r2SCAN gives TaW3N6 (space group P63/mcm, #193) a net magnetization of 0.00 μB per atom.